First-principles data

With r2SCAN meta-GGA, we obtain for the Σ25 (534)[11-2] symmetric tilt grain boundary in CsCl-type RhAl a minimum Al-Al distance of 2.48 Å, a shortest Al–Rh interatomic distance of 2.40 Å and a minimum Rh-Rh distance of 2.60 Å. Calculations on AlH3 in R-3c with rev-vdW-DF2 yield a minimum Al-Al distance of 3.233 Å, a minimum Al-H distance of 1.721 Å and a minimum H-H distance of 2.425 Å. With r2SCAN meta-GGA, we obtain for the Σ55 (9-52)[11-2] symmetric tilt grain boundary in fcc Al a minimum Al-Al distance of 2.55 Å. Calculations on Cu9Al4 in P-43m with rev-vdW-DF2 yield a minimum Al-Al distance of 2.997 Å, a minimum Al-Cu distance of 2.460 Å and a minimum Cu-Cu distance of 2.465 Å.